{"formula": "AgCu2TaTe4", "sg": "P-42m", "xc": "DFT-r2SCAN", "volume [Å³/atom]": 29}